First-principles data

- In2Te (#71): PBEsol magnetic moment 0.00 μB/atom
- NiPd3Si4 (#6), neutral Pd-site vacancy (V_Pd): r2SCAN net moment change per monovacancy (ΔM_vac) 0.00 μ_B
- SrGeF6 (#2), no spin: r2SCAN average volume per atom 12.8 A^3/atom
- Sc11Ni8Bi11 (C2): r2SCAN+rVV10 average volume per atom 21.3 A^3/atom
- Pd2FeAl (#139): r2SCAN magnetic moment 0.00 μB/atom
- SnRuTe (#14): RPBE E_ads(H) from RPBE -0.45 eV
- AlO(OH) (#11): the RPA on parting layers (on PBEsol's orbitals, with r2SCAN+rVV10's spacing and relaxation) RPA exfoliation energy 77.4 meV Å⁻²
- YCoO3 (P21/m): r2SCAN+U density ρ 5.73 g/cm3, formation energy ΔE_cp relative to the most competing phases -10 meV per atom
- Cu2SiTe3 (#36): HSE06 formation energy from the elements -0.19 eV atom⁻¹
- MnP-type IrSi, (111)-oriented surface: r2SCAN surface energy σ 2.06 J m-2
- NiPdPb3 (#62): PBEsol density ρ 11.79 g/cm3, formation energy ΔE_cp relative to the most competing phases 89 meV per atom, N(E_F) 0.45 per eV per atom
- Sm6MoO12 (R-3): r2SCAN+rVV10 density ρ 7.22 g/cm3, formation energy ΔE_cp relative to the most competing phases -1 meV per atom
- SiN (Pbca), (430) surface: r2SCAN surface energy σ 2.22 J m-2
- LiCdBO3 (#174): r2SCAN formation energy from the elements -2.15 eV atom⁻¹
- Be2GeSi7O18 (P1), carriers: electrons: HSE06 with spin-orbit coupling where it matters, at 300 K electron density-of-states effective mass (HSE06) 0.61 m₀
- SrTa2As2O9 (R-3m): r2SCAN formation energy from the elements -2.51 eV atom⁻¹
- Li4MgIn2GeTe4Se4 (#111): r2SCAN+rVV10 magnetic moment 0.00 μB/atom
- Li18Zr9AsN17 (#156): r2SCAN calculated electronic band gap 1.72 eV
- HfNbO3N (#2): r2SCAN average volume per atom 11.2 A^3/atom
- ordered Mg0.5Zn0.5O (#227): HSE06 magnetic moment 0.00 μB/atom
- Ni2AsTe (#187): r2SCAN B_0 123 GPa
- CaFeO4 (I41/amd): r2SCAN magnetic moment 0.00 μB/atom
- Nb5WTe4 (#65): r2SCAN+rVV10 B_0 67 GPa
- Zr4Mn3Fe2Ni2Ru (#38): r2SCAN average energy of a set of vacancies 2.24 eV